Calculated properties

When rhombohedral ordered Na0.5Li0.5PbCl3 (R3) is calculated with r2SCAN+rVV10, the hole mass (in the ab plane) is 2.4 m_e and the hole mass (along c) is 6.3 m_e.